DFT results

With DFT (PBEsol), we obtain for Pt3Ni2Au (P4/mmm) a lowest zone-centre optic mode frequency (negative when imaginary) of 59.17 cm^-1.
With PET-OMat-S (machine-learned potential), we obtain for TaCo2B4 (Immm) a lowest zone-centre optic mode frequency (negative when imaginary) of 160.0 cm^-1.